[r²SCAN] low-density amorphous InGaZnO4 (4.75 g/cm³), O atom (bonded to 2 Ga and 1 Zn at 1.82 to 2.01 Å) (the lower in coupling of 2 such), no defects, quench #2 (remark: such values missed their lab check; a learned potential made the glass): nuclear quadrupole coupling constant C_Q of ¹⁷O = 4.24 MHz, electric field gradient asymmetry parameter = 0.63